Calculated properties

crystal & method & remark & barrier height Φ_Bp [eV] \\
\hline
a-HfO2–Y3Ni interface & r2SCAN with HSE06 band edges & a learned potential made the glass; doubtful & 4.563 \\